DFT results

PBEsol run on monoclinic CsHF2 [C2/m, monoclinic] (remark: doubtful) finished: hole mass (harmonic mean over directions) = 3.474 m_e
HSE06 run on monoclinic ordered Ca2Mg0.5Cd0.5PAs [Cm, monoclinic] finished: hole mass (harmonic mean over directions) = 0.371 m_e